Simulation summary

tetragonal AlIr4Sc5 (P4/mmm, tetragonal) by DFT (r2SCAN) → Fermi-level density of states g(E_F) in the presence of SOC 0.33 per eV per atom, atomisation energy per atom including spin-orbit effects 5.90 eV/atom
monoclinic Au6PtPdBa2 (C2/m, monoclinic) by DFT (r2SCAN) → Fermi-level density of states g(E_F) in the presence of SOC 0.26 per eV per atom